Computed values

Task: estimate the RPBE result for Pt on Ti's site in rock-salt TiC [Fm-3m] (remark: not checked against measurements).
Answer: isotropic principal value of the elastic dipole (positive if it expands the crystal) 1.8 eV

Q: What does RPBE ΔSCF on r²SCAN+rVV10 geometries give for an O atom (bonded to H and C, and to Ta of the surface; donating an H bond to O) of intact adsorbed acetylacetone (enol) on uncovered, distorted (100) face of TaN in its cubic phase (coverage 0.65 per nm²) (remark: its lab check passed, but had no case like this; the thin slab distorts; the surface is metastable, as it has a lower form; the slab is probably too thin, so it may be 0.4 eV off; at best metastable, as a reacted form is lower)?
A: The core-level O 1s binding energy (from the Fermi level, calibrated to one measured line) is 533.08 eV.

Q: What does ωB97M-V//ωB97X-D3(BJ) give for the gas-phase dissociation IrMeCl2⁺ → IrCl2 + CH3⁺ (remark: not checked against measurements; a ground state's spin is unsure)?
A: The dissociation energy at 0 K is 2.59 eV.

Q: What does r²SCAN give for an O atom (bonded to 2 In, 1 Ga and 1 Zn; 2.66 Å from the defect) at an O vacancy holding one H (charge +1; as H on metal; the missing O was bonded to 1 Ga and 2 Zn; nearest metals Ga at 1.8 Å, Zn at 2.0 Å, Zn at 2.3 Å, Zn at 2.9 Å and Zn at 3.2 Å) in amorphous phase of In-Ga-Zn-O with 5:1:3 cation stoichiometry (remark: such values missed their lab check; a learned potential made the glass; the sign means little, as η is near 1)?
A: The quadrupole coupling C_Q of ¹⁷O is 1.59 MHz and the field-gradient asymmetry η is 0.99.

Q: What does HSE06 (relaxed in HSE06) give for interstitial H in amorphous In-Zn-O with an In/Zn atomic ratio of 2/1 (168-atom sample no. 7, Fermi level at the conduction band minimum, against ½H2) (remark: a learned potential made the glass; the activation energy is too high, to judge by measurements)?
A: The lowest formation energy plus long-range migration barrier (charge +1) is -0.04 eV.

Task: estimate the r²SCAN-D4/SMD//B3LYP-D4 result for the Si–O bond-breaking reaction of water with Si(OSiH3)(OH)2-OSiH3 (a cluster mimicking SiO2) promoted by H2PO4⁻(aq) (3 further explicit waters, etchant at 1 mol/L, associative path) (remark: this method missed its lab check; the change with temperature is unreliable).
Answer: log10 of the Eyring rate per bond in s⁻¹ (80 °C, 1 mol/L of etchant) 2.9 and log10 of the Eyring rate per bond in s⁻¹ (160 °C, 1 mol/L of etchant) 2.8

Q: What does HSE06 on r²SCAN geometries give for an In atom (neighbours O at 2.13, 2.19, 2.23, 2.26 and 2.32 Å; H at 1.87 Å; nearest metal In at 3.29 Å; 1.87 Å from the defect) at interstitial H (charge -1; as H on metal; nearest metals In at 1.9 Å, In at 1.9 Å, In at 2.8 Å, Zn at 3.0 Å and Zn at 3.2 Å) in amorphous phase of In-Ga-Zn-O with 5:1:6 cation stoichiometry (remark: such values missed their lab check, which had only other elements; a learned potential made the glass; usually not the lowest form at this charge; the sign means little, as η is near 1)?
A: The quadrupole coupling C_Q of ¹¹⁵In is 172 MHz and the field-gradient asymmetry η is 0.92.

Task: estimate the rev-vdW-DF2 result for the ligand detachment step from AlH2(hfac)* to AlH2* + hfac* at the Ru(0001) surface (hfac: hexafluoroacetylacetonate) (remark: this method missed its lab check).
Answer: activation barrier from the adsorbed reactant 1.15 eV and energy of the transition state relative to the gas-phase reactant -2.64 eV